Simulation summary

| Crystal | Space group | Functional | Result |
|---|---|---|---|
| Sr2AgAu7 | P-4m2 | r2SCAN | average atomic basin volume of strontium from Bader analysis 18.8 Å3; average atomic basin volume of silver from Bader analysis 19.4 Å3; average atomic basin volume of gold from Bader analysis 24.1 Å3 |
| Ba3Pa2PuAs6 | C2/m | r²SCAN+rVV10 | average atomic basin volume of barium from Bader analysis 28.3 Å3; average atomic basin volume of protactinium from Bader analysis 22.2 Å3; average atomic basin volume of plutonium from Bader analysis 23.1 Å3; average atomic basin volume of arsenic from Bader analysis 34.4 Å3 |
| La3Mg | Imm2 | r2SCAN | average atomic basin volume of lanthanum from Bader analysis 35.6 Å3; average atomic basin volume of magnesium from Bader analysis 30.1 Å3 |
| SrBiO3 | R-3 | r2SCAN | average atomic basin volume of strontium from Bader analysis 17.6 Å3; average atomic basin volume of bismuth from Bader analysis 14.8 Å3; average atomic basin volume of oxygen from Bader analysis 15.3 Å3 |
| LaY₂N₃ | No. 12 | r2SCAN | average atomic basin volume of lanthanum from Bader analysis 18.8 Å3; average atomic basin volume of yttrium from Bader analysis 13.5 Å3; average atomic basin volume of nitrogen from Bader analysis 16.7 Å3 |
| Rh₄PtGa₅ | No. 123 | r2SCAN | average atomic basin volume of rhodium from Bader analysis 16.2 Å3; average atomic basin volume of platinum from Bader analysis 18.9 Å3; average atomic basin volume of gallium from Bader analysis 10.9 Å3 |
| Na3PaSn2Se6 | C2/m | r²SCAN+rVV10 | average atomic basin volume of sodium from Bader analysis 9.8 Å3; average atomic basin volume of protactinium from Bader analysis 20.2 Å3; average atomic basin volume of tin from Bader analysis 23.3 Å3; average atomic basin volume of selenium from Bader analysis 36.4 Å3 |
| Ti₂Zn₅Sn | No. 55 | r2SCAN | average atomic basin volume of titanium from Bader analysis 11.4 Å3; average atomic basin volume of zinc from Bader analysis 15.9 Å3; average atomic basin volume of tin from Bader analysis 22.4 Å3 |
| PtAu₂Sn₆ | No. 162 | r2SCAN | average atomic basin volume of platinum from Bader analysis 27.4 Å3; average atomic basin volume of gold from Bader analysis 26.0 Å3; average atomic basin volume of tin from Bader analysis 24.6 Å3 |
| Mn₂AuC | No. 194 | r2SCAN | average atomic basin volume of manganese from Bader analysis 9.5 Å3; average atomic basin volume of gold from Bader analysis 20.1 Å3; average atomic basin volume of carbon from Bader analysis 10.0 Å3 |
| HgZnGeS4 | I-4 | r2SCAN | average atomic basin volume of mercury from Bader analysis 24.4 Å3; average atomic basin volume of zinc from Bader analysis 13.4 Å3; average atomic basin volume of germanium from Bader analysis 13.0 Å3; average atomic basin volume of sulfur from Bader analysis 26.7 Å3 |
| La₂Rh₄AlSi₃ | No. 115 | r2SCAN | average atomic basin volume of lanthanum from Bader analysis 20.1 Å3; average atomic basin volume of rhodium from Bader analysis 21.6 Å3; average atomic basin volume of aluminum from Bader analysis 7.7 Å3; average atomic basin volume of silicon from Bader analysis 14.5 Å3 |
| V3MoGa2C2 | P3m1 | r2SCAN | average atomic basin volume of vanadium from Bader analysis 9.5 Å3; average atomic basin volume of molybdenum from Bader analysis 13.5 Å3; average atomic basin volume of gallium from Bader analysis 17.4 Å3; average atomic basin volume of carbon from Bader analysis 10.2 Å3 |
| CuHgSBr | No. 51 | r²SCAN+rVV10 | average atomic basin volume of copper from Bader analysis 15.3 Å3; average atomic basin volume of mercury from Bader analysis 23.7 Å3; average atomic basin volume of sulfur from Bader analysis 23.2 Å3; average atomic basin volume of bromine from Bader analysis 31.7 Å3 |
| Co₂PdTe₆ | No. 162 | r²SCAN+rVV10 | average atomic basin volume of cobalt from Bader analysis 12.2 Å3; average atomic basin volume of palladium from Bader analysis 18.2 Å3; average atomic basin volume of tellurium from Bader analysis 27.6 Å3 |
| Y6Ge2As3Se | C2/m | r2SCAN | average atomic basin volume of yttrium from Bader analysis 15.9 Å3; average atomic basin volume of germanium from Bader analysis 34.8 Å3; average atomic basin volume of arsenic from Bader analysis 33.6 Å3; average atomic basin volume of selenium from Bader analysis 32.4 Å3 |
| V₄FeRu₃ | No. 47 | r2SCAN | average atomic basin volume of vanadium from Bader analysis 9.6 Å3; average atomic basin volume of iron from Bader analysis 13.3 Å3; average atomic basin volume of ruthenium from Bader analysis 17.8 Å3 |
| MgVBO₄ | No. 63 | r²SCAN+U | average atomic basin volume of magnesium from Bader analysis 4.9 Å3; average atomic basin volume of vanadium from Bader analysis 7.9 Å3; average atomic basin volume of boron from Bader analysis 1.2 Å3; average atomic basin volume of oxygen from Bader analysis 12.2 Å3 |
| TiIr₂Zn | No. 225 | r2SCAN | average atomic basin volume of titanium from Bader analysis 8.4 Å3; average atomic basin volume of iridium from Bader analysis 19.0 Å3; average atomic basin volume of zinc from Bader analysis 9.9 Å3 |
| Ba₃ZnP₃ | No. 64 | r²SCAN+rVV10 | average atomic basin volume of barium from Bader analysis 29.0 Å3; average atomic basin volume of zinc from Bader analysis 13.5 Å3; average atomic basin volume of phosphorus from Bader analysis 36.8 Å3 |
| SrAuZn₂Ga | No. 44 | r2SCAN | average atomic basin volume of strontium from Bader analysis 19.1 Å3; average atomic basin volume of gold from Bader analysis 26.8 Å3; average atomic basin volume of zinc from Bader analysis 18.8 Å3; average atomic basin volume of gallium from Bader analysis 20.5 Å3 |
| AcCo₂O₆ | No. 12 | r²SCAN+U | average atomic basin volume of cobalt from Bader analysis 6.5 Å3; average atomic basin volume of actinium from Bader analysis 21.8 Å3; average atomic basin volume of oxygen from Bader analysis 12.8 Å3 |
| Ba2Mn2TiSi2O9(PO4) | P-1 | r²SCAN+U | average atomic basin volume of barium from Bader analysis 23.4 Å3; average atomic basin volume of manganese from Bader analysis 10.0 Å3; average atomic basin volume of titanium from Bader analysis 7.6 Å3; average atomic basin volume of silicon from Bader analysis 2.8 Å3; average atomic basin volume of phosphorus from Bader analysis 2.8 Å3; average atomic basin volume of oxygen from Bader analysis 15.1 Å3 |
| In₂CrF₅ | No. 12 | r²SCAN+U+rVV10 | average atomic basin volume of indium from Bader analysis 27.4 Å3; average atomic basin volume of chromium from Bader analysis 7.5 Å3; average atomic basin volume of fluorine from Bader analysis 14.1 Å3 |